First-principles data

Formula, Symmetry, Theory, Energy of formation [eV per atom]
Ca3CoMnO6, C2/c, r²SCAN+U, -2.62
Ba4Fe4O11, P1, r²SCAN, -2.29